| Compound | Case | Method | Remark | Rh-C distance in the transition state (breaking bond) [Å] | Magnitude of the transition state's imaginary frequency (rigid slab) [cm-1] | Net Bader charge on the adsorbate in the transition state [e] | Zero-point correction to the forward barrier [eV] |
|---|---|---|---|---|---|---|---|
| the reaction Rh(EtCp)(cod)* → Rh(EtCp)* + cod* on Rh(111) precovered with 5.7 CO per nm² | 1.57 nm² cell, cod: 1,5-cyclooctadiene | rev-vdW-DF2 | the barrier may be too high, as the path starts above the reactants' lowest state; DFT didn't follow the whole path | 2.25 | 165 | 0.75 | -0.10 |